Calculated properties

In experiments on bulk HgTe (zincblende, F-43m), the band gap is 0.0 eV (298 K, zero-gap, direct). At the r2SCAN level, the (10-10) surface of HgTe in P3221 (13.7 Å film) shows a theoretical Eg^dir of 0.959 eV.
At the PBEsol level, Mo₇Ti in Cmmm shows an enthalpy of formation of -0.10 eV per atom.
According to rev-vdW-DF2, a sheet of Zr2SSe3 in Cm (3 layers) has a directionally averaged hole effective mass (harmonic mean) of 0.192 m0.
According to HSE06@PBE, ordered HfSe₀.₇₅S₁.₂₅ in Cm has a theoretical Eg^dir of 1.516 eV.
According to PBE, a neutral vacant sulfur site in a sheet of WS₂ (36-atom simulation cell) has an E_vac − E_VBM of 5.67 eV.
At the MACE-MPA-0+D3(BJ) (machine-learned potential) level, Ga5AlSbAs5 in P2 shows an enthalpy of formation of -0.29 eV per atom.
According to PBE, a (010) film of CoNiSi2 (about 12 Å thick (on the ordered crystal's own axes), with Pt for the outermost Co) has a DOS near EF (about ±0.2 eV) of 0.439 states/eV per atom.
According to PBEsol, a neutral vacant antimony site (next to 2 Al and 2 In) in ordered In₀.₅Ga₀.₂₅Al₀.₂₅Sb in Pmm2 (32-atom supercell, elemental reference states) (remark: doubtful: it includes the strain energy of another functional's geometry) has an E_f of 2.76 eV.
Experimentally, Ir (phase not stated) has a work function of 5.4 eV (value at 0 K, vacuum thermionic emission). At the r2SCAN level, the (101̄0) facet of hcp Ir in P6₃/mmc (thickness t = 14.1 Å) shows a workfunction of 5.51 eV.
At the PET-OMat-S (machine-learned potential) level, Ga6P5N in P31m shows a bulk modulus of 84 GPa.
According to HSE06@PBE, HfPt2Se6 in C2/m has a theoretical Eg^dir of 1.258 eV.
According to LDA, a neutral N interstitial in AlB2N3 in Cmc21 (48-atom cell) has a net μ_spin per cell of 1 μ_B and a max. atomic spin moment ms of 0.420 μ_B.
At the PBEsol level, a neutral vacant oxygen site in double perovskite WMgBa₂O₆ (30-atom simulation cell) (remark: doubtful) shows a theoretical largest eigenvalue gap in the neighborhood of the Fermi level of 2.537 eV.
According to TPSS, a neutral Hf vacancy in HfTa2C3 in P-3m1 (24-atom cell, from the pure elements) (remark: doubtful: it includes the strain energy of another functional's geometry) has an E_f of 6.37 eV.
At the PBEsol level, ordered In₀.₅Ga₀.₅P₀.₂₅As₀.₇₅ in R3m shows a lattice constant a of 4.117 Å and a cell length c of 40.43 Å.
According to LDA, the (112̄0) facet of AlGaInAs₃ in P3m1 (thickness t = 4.1 Å) (remark: doubtful: it includes the strain energy of another functional's geometry) has a surface energy γ of 0.62 J/m^2.
According to HSE06@PBE, SnPbI₄ in P2/m has a theoretical Eg^dir of 2.466 eV.
At the PBE level, the (1 1 0) facet of PtAu in P4/mmm (thickness t = 11.9 Å) shows a workfunction of 5.58 eV.
According to r2SCAN, the (1 0 0) facet of Mo₅W in C2/m (thickness t = 3.8 Å) has a surface energy γ of 3.13 J/m^2.
Experiment gives TiSrO3 (Pm-3m) a formation enthalpy of -400.9 kcal/mol (298 K). According to WC, TiSrO₃ in P4/mbm (remark: doubtful: it includes the strain energy of another functional's geometry) has an enthalpy of formation of -3.27 eV per atom.
At the r2SCAN level, Cd4ZnTe5 in Imm2 shows a me* of 0.09 m0.
According to PBE, Nb₃ZrB₈ in P6/mmm has a DOS near EF (about ±0.4 eV) of 0.305 states/eV per atom.
At the PBE level, ordered TiSi₀.₅Ge₀.₅ in Pmmm shows a lattice constant a of 3.661 Å, a cell parameter along the b axis of 3.789 Å and a cell length c of 4.457 Å.
At the rev-vdW-DF2 level, a neutral Ge vacancy (next to 6 Co and 3 Ti) in Ti3Co3Ge2Si in P3 (27-atom cell) shows a DOS near EF (about ±0.4 eV) of 0.805 states/eV per atom.